When a complex of a N-for-O substitution and a N-for-O substitution (N_O–N_O) in bixbyite indium oxide (Ia-3, no. 206) (charge +3, spin 1/2, about C1 symmetry, nucleus: In with 5 O at 2.09 to 2.20 Å and 1 N at 2.45 Å, 3.25 Å from the atom with the most spin) is calculated with PBEsol on HSE06 geometries, the quadrupolar coupling constant CQ of ¹¹⁵In is 159 MHz and the ∫(ρ↑ − ρ↓) dV over the atom's Voronoi cell is 0.031 electrons.
When a Se-for-O substitution (Se_O) in monoclinic IGZO (InGaZnO4) (P2/m, no. 10) (Ga and Zn ordered in rows, charge +1, spin 1/2, on the O site with 2 Ga and 2 Zn at a mean 2.03 Å, about Cs symmetry, nucleus: In with 6 O at 2.12 to 2.27 Å, 3.44 Å from the atom with the most spin) is calculated with r2SCAN on HSE06 geometries (remark: this charge is never the stable one), the quadrupolar coupling constant CQ of ¹¹⁵In is 167 MHz and the ∫(ρ↑ − ρ↓) dV over the atom's Voronoi cell is -0.001 electrons.